Computed values

Formula & Space group & Case & Theory & Result \\
\hline
Ba$_3$MgO(111) & Pm$\bar{3}$m & outermost layer Ba$_3$Mg, subsurface O & r2SCAN+rVV10 & work function φ 2.82 eV \\
MnPd$_{0.25}$Ni$_{0.75}$ & P4/mmm & random-alloy phase & r2SCAN & heat of mixing 43.1 meV atom⁻¹; regular-solution coefficient of the mixing energy 0.460 eV per shared site; total spin moment per atom 0.00 μB/atom; calculated density 8.25 g/cm³; excess volume relative to Vegard's law -3.1 % \\